C₃₄H₂₆ (space group P-1, no. 2) was studied in rVV10, where its lowest optical phonon at the zone centre (negative if imaginary) equals 54.59 cm⁻¹.